reaction CH3OH* → CH3* + OH* on Ir(111) precovered with 2.5 Me-amd per nm², 1.61 nm² cell, Me-amd: N,N'-dimethylacetamidinate | RPBE//rev-vdW-DF2 (remark: a lower path, on which other bonds change too, may exist; it binds differently on the clean surface; the clean surface's cell may differ in width) | change in apparent activation energy relative to the clean surface, both measured from the gas phase: 0.06 eV